{"compound": "Fm-3m MgO (100)/P63mc MoN (10-10) interface", "method": "r2SCAN+rVV10", "remark": "an idealized interface; this method failed its lab check", "frozen-ion A/C of the interface [m²/F]": 1.4, "interface contribution to EOT (frozen ions) [angstrom]": 0.5}
{"compound": "PtSb on amorphous Al2O3", "method": "r²SCAN", "remark": "a learned potential made the glass", "vacuum work function of the electrode cleaved from the insulator [eV]": 4.449, "unrelaxed interfacial separation energy per unit area [J/m^2]": 0.234}
{"compound": "Fd-3m ZnAl2S4(110) on F-43m LiZnN(110)", "method": "r2SCAN+rVV10", "interface separation energy [J/m^2]": 1.13, "smallest cross-interface atomic separation [angstrom]": 1.81, "potential step due to the interface dipole [eV]": 0.36}
{"compound": "Si0.78125Ge0.21875/Si0.5625Ge0.4375 heterostructure on a (001) Si0.5Ge0.5 substrate", "method": "HSE06 + spin-orbit coupling", "conduction band discontinuity ΔEc (positive if higher in Si0.5625Ge0.4375) [eV]": 0.207, "valence band discontinuity ΔEv (positive if higher in Si0.78125Ge0.21875) [eV]": -0.122, "theoretical band gap of Si0.78125Ge0.21875 [eV]": 0.870, "theoretical band gap of Si0.5625Ge0.4375 [eV]": 0.955}
{"compound": "crystalline MoZr/a-HfO2", "method": "r²SCAN", "remark": "a learned potential made the glass", "vacuum work function of the electrode cleaved from the insulator [eV]": 3.902, "unrelaxed interfacial separation energy per unit area [J/m^2]": 3.642}
{"compound": "GaN/Al0.5625Ga0.4375N heterostructure on a (0001) Al0.8125Ga0.1875N substrate", "method": "HSE06 + spin-orbit coupling", "conduction band discontinuity ΔEc (positive if higher in Al0.5625Ga0.4375N) [eV]": 0.681, "theoretical band gap of GaN [eV]": 3.314, "theoretical band gap of Al0.5625Ga0.4375N [eV]": 4.514}
{"compound": "ScCu/GaN (000-1) interface", "method": "r2SCAN with HSE06 band edges", "remark": "this method failed its lab check", "electron injection barrier [eV]": 0.32, "hole injection barrier [eV]": 2.83}
{"compound": "P4/nmm SnO(001) on I4/mmm BaO2(001)", "method": "r2SCAN+rVV10", "interface separation energy [J/m^2]": 1.37, "smallest cross-interface atomic separation [angstrom]": 1.98, "potential step due to the interface dipole [eV]": 2.23}